When a (11-20)-oriented GaRhLa surface (P6₃/mmc) (6.5 Å film) is calculated with HSE06 hybrid DFT (remark: doubtful: it includes the strain energy of another functional's geometry), the surface formation energy is 1.26 J/m2.

We ran HSE06 hybrid DFT on TaRuCo2 (I4/mmm) (remark: doubtful: it includes the strain energy of another functional's geometry) and found that its enthalpy of formation is 0.17 eV per atom.

When AlNaFr₂Cl₆ (Fm-3m) is calculated with r2SCAN meta-GGA, the enthalpy of formation is -2.09 eV per atom.

We ran GLLB-SC on PtSn₂S₄Se₂ (Cm) and found that its me* is 0.80 m₀.

We ran DFT-LDA on a (10-10)-oriented Al₄Fe₃Mn₂ surface (P-3m1) (14.1 Å film) (remark: doubtful: it includes the strain energy of another functional's geometry) and found that its surface formation energy is 2.70 J/m2.

When Ag9Cu (Pmmm) is calculated with DFT-LDA (remark: doubtful: it includes the strain energy of another functional's geometry), the enthalpy of formation is 0.07 eV per atom.

When a (11-20)-oriented AgCoRu₂ surface (P3m1) (5.4 Å film) is calculated with r2SCAN meta-GGA, the magnetic moment per atom is 0.76 μB per atom.

When AlCsSe₂ (C2/c) is calculated with r2SCAN meta-GGA, the theoretical Eg^dir is 3.416 eV.